Simulation summary

Compound & System & Functional & Remark & Result \\
\hline
gas-phase dissociation CrO2(NMe2)2⁺ → CrO2(NMe2)⁺ + NMe2 & - & ωB97M-V//ωB97X-D3(BJ) & not checked against measurements; the double hybrid and the other functionals disagree; spin-contaminated & dissociation energy at 0 K 3.46 eV \\
monoclinic HfO2 & nitrogen-on-oxygen substitution adjacent to a zirconium-on-hafnium substitution, charge 0, spin 1/2, on the O site with 3 Hf at a mean 2.08 Å, about C1 symmetry & r2SCAN on HSE06 geometries & this charge is never the stable one & net spin on all the Hf atoms 0.00 electrons; net spin on all the N atoms 0.82 electrons; net spin on all the O atoms 0.18 electrons; net spin on all the Zr atoms -0.01 electrons \\